Calculated properties

compound  symmetry  method  result
RbNiP  P4/nmm  r2SCAN+rVV10  average volume per atom 27.5 Å³/atom
ScTi5Zn6  C2/m  r²SCAN  maximum ρλ over the transport axes 42.5 ×10⁻¹⁶ Ω m²
tetragonal francium tantalum iodide (Fr₂TaI₆)  I4/mmm  HSE06  calculated bandgap energy 0.85 eV
orthorhombic Sr-Pt-Al compound SrPt₃Al₅  Cmcm  r²SCAN  NN Pt–Al separation 2.45 angstrom; NN Sr–Pt separation 3.45 angstrom
orthorhombic Mn-Ni-Sn compound Mn₂Ni₅Sn  Pbam  r²SCAN  local magnetic moment on Mn 3.65 μB; local magnetic moment on Sn -0.05 μB
orthorhombic Rb₄P₂Se₆·4H₂O  Pnnm  r²SCAN  calculated minimum direct energy gap 1.87 eV
Na2SiAs2  Ibam  r²SCAN  energy spacing of the two uppermost valence bands 0.59 eV
monoclinic palladium tin arsenide (Pd₈SnAs₂)  C2/m  r²SCAN  ω_p 4.29 eV; Fermi-surface rms average of v_F 5.16 ×10⁵ m/s; ρ_0λ product 14.6 ×10⁻¹⁶ Ω m²; smallest principal plasma frequency 3.87 eV; ω_p,max 4.59 eV; ρ × λ (best axis) 13.6 ×10⁻¹⁶ Ω m²
monoclinic LiSeF₅  Cc  r²SCAN  distance to the convex hull 14 meV atom⁻¹; cohesive energy per atom 3.39 eV atom⁻¹; mass per unit volume 3.06 g/cm3
SrPb2Br6  C2/m  r2SCAN+rVV10  m_h* (5° from c) 1.8 m₀; effective mass of holes in the b direction 3.8 m₀; valence-band hole effective mass at an angle of 5° to the reciprocal axis a* 4.0 m₀
tetragonal La-Y compound La₃Y₄  I4/mmm  r²SCAN  elastic constant C11 67.5 GPa; elastic constant C12 2.8 GPa; elastic constant C13 24.0 GPa; elastic constant C33 50.0 GPa; elastic constant C44 32.4 GPa; elastic constant C66 14.4 GPa
orthorhombic La-Ir-Sn compound La₂IrSn  Cmcm  r²SCAN  bandgap calculated with spin–orbit coupling (SOC) 0.00 eV